Simulation summary

ωB97M-V//r2SCAN+rVV10 predicts that the reaction Ru(C6H6)(chd·H)* + H2 → Ru(chd·H)(H2)* + C6H6 (with the co-reactant's H-H bond parted) on amorphous HfO2 with 6.7 OH per nm², carrying the product of O-H* + Ru(C6H6)(chd) → O-Ru(C6H6)(chd·H)* (1.19 nm² cell) (remark: not checked against measurements; a structure isn't fully relaxed; one patch of a glass that a learned potential made) has a final-state energy with products adsorbed, relative to reactants at infinite separation of -0.45 eV, a ΔEr for non-interacting reactants going to non-interacting products of 0.45 eV and a desorption energy of the gaseous by-product of 0.90 eV.